{"formula": "Mg3CdTe4", "sg": "P-43m", "case": "Fe on Cd's site, an ordered alloy", "xc": "DD-RSH-CAM", "shortest Fe–Te bond length, q = +1 [Å]": 2.69, "Δr(Fe) from the lattice site, q = +1 [Å]": 0.01, "shortest Fe–Te bond length, q = 0 [Å]": 2.76, "Δr(Fe) from the lattice site, q = 0 [Å]": 0.01}